{"compound": "Au3NbSeS3", "space_group": "R3m", "method": "PBE", "density [g/cm³]": 6.596, "mean distance to the nearest neighbour [Å]": 2.437, "lattice constant a [Å]": 8.571, "lattice constant c [Å]": 10.20, "mean distance from Se to its 4 nearest neighbours [Å]": 2.603, "mean distance from S to its 4 nearest neighbours [Å]": 2.479}
{"compound": "Hf5ZrN4", "space_group": "Pm", "method": "PET-MAD-S 1.6 (machine-learned potential)", "bulk modulus [GPa]": 182}
{"compound": "Sb2SeTe2", "space_group": "C2/m", "system": "I substituting for Te (6-fold site), 1 in 12", "method": "PBE+D3(BJ)", "calculated gap between filled and empty levels [eV]": 0.000}
{"compound": "GeSi2N4", "space_group": "P21/m", "system": "(010) surface, 4.5 Å film", "method": "HSE06@PBE", "ionization energy [eV]": 6.77}
{"compound": "Hf2GaSb3", "space_group": "P-4m2", "method": "PBE", "density of states within about 0.4 eV of the Fermi level [states/eV per atom]": 0.358}
{"compound": "CuTaO3 (11-20)", "space_group": "R-3c", "system": "10.3 Å slab", "method": "PBEsol", "electron affinity [eV]": 4.52}
{"compound": "ordered Cd0.5Hg0.5Te (11-20)", "space_group": "P3m1", "system": "4.6 Å slab", "method": "PBEsol", "surface energy [J/m²]": 0.17}
{"compound": "ZrTi2N3", "space_group": "C2/m", "system": "Mo substituting for Zr, 1 in 5", "method": "PBE", "substitution energy [eV]": 2.65}
{"compound": "InGa2AlSb4", "space_group": "R3m", "system": "neutral Ga vacancy (site 2 of 2), 32-atom cell, from the pure elements", "method": "PET-MAD-S 1.6 (machine-learned potential)", "formation energy [eV]": 2.44}
{"compound": "Fe3Co2Pt", "space_group": "P2/m", "system": "Ni substituting for Co (14-fold site), 25% Ni", "method": "LDA", "density of states within about 0.4 eV of the Fermi level [states/eV per atom]": 1.027, "spin polarisation near the Fermi level [%]": -34.81, "net spin moment of the cell [μB]": 21.91, "largest spin moment on one atom [μB]": 2.714}
{"compound": "In2Ga3AlAsP5", "space_group": "P1", "method": "GFN1-xTB (tight binding)", "shear modulus (Hill average) [GPa]": 32.90, "Young's modulus (Hill average) [GPa]": 85.36, "highest zone-centre vibration of the computed cell [cm⁻¹]": 390.0, "Poisson's ratio (Hill average)": 0.297, "Vickers hardness (empirical estimate) [GPa]": 4.968, "longitudinal speed of sound in a polycrystal [km/s]": 5.250}
{"compound": "GaP", "method": "PET-OMAD-S (machine-learned potential)", "formation energy [eV per atom]": -0.40, "observed": "formation enthalpy = -24.9 kcal/mol (sphalerite, 298 K, from cell with black phosphorus, emf)"}
{"compound": "w-BN", "space_group": "P63mc", "system": "O_N defect, -0.75% biaxial strain in the (0001) plane, 1/18 doping", "method": "PBEsol", "lattice constant a [Å]": 2.523, "lattice constant c [Å]": 4.220, "mean distance from the doped site to its 4 nearest neighbours [Å]": 1.649, "change in volume per atom [%]": 0.263}
{"compound": "SnPbSTe (010)", "space_group": "Cm", "system": "4.4 Å slab", "method": "PBE", "surface energy [J/m²]": 0.13}
{"compound": "MnP-type PdSi (010)", "system": "6.9 Å slab", "method": "PBE", "density of states within about 0.2 eV of the Fermi level [states/eV per atom]": 0.373}
{"compound": "GeBi2Te4", "system": "neutral Ge-on-Bi antisite (site 1 of 2) in a sheet, 28-atom cell", "method": "PBEsol", "remark": "doubtful", "work function [eV]": 5.16}
{"compound": "PbSnS2", "space_group": "Amm2", "method": "HSE06@PBE", "calculated widest gap near the Fermi level [eV]": 1.008, "calculated gap between filled and empty levels [eV]": 1.008, "observed": "PbSnS2 (Pnma): optical gap = 1.05 eV"}
{"compound": "Co2NiSi6", "space_group": "I4/mmm", "system": "neutral Si_Co defect, supercell size: 45 atoms", "method": "r2SCAN", "density of states within about 0.4 eV of the Fermi level [states/eV per atom]": 0.181}
{"compound": "Lu2VAsS8", "space_group": "I-4m2", "method": "vdW-DF-C09", "formation energy [eV per atom]": -1.13}
{"compound": "MoSeTe", "space_group": "Cm", "system": "neutral V_Mo defect (next to 1 Se and 5 Te), supercell size: 24 atoms", "method": "r2SCAN+rVV10", "mean outward shift of the defect site's first shell of neighbours [Å]": -0.068, "largest shift of a host atom [Å]": 0.389}
{"compound": "HfZrGeSiO8", "space_group": "I-4", "method": "PBE", "formation energy [eV per atom]": -2.78}
{"compound": "ordered Sn0.5Si0.5O2", "space_group": "C2", "method": "PBEsol0", "calculated band gap [eV]": 4.97}
{"compound": "YNbPd", "space_group": "I4mm", "method": "LDA", "density of states within about 0.2 eV of the Fermi level [states/eV per atom]": 0.901, "mean Fermi velocity [10⁵ m/s]": 2.589}
{"compound": "YAlO3 (11-20)", "space_group": "R-3c", "system": "7.9 Å slab", "method": "PBE", "calculated band gap [eV]": 4.03}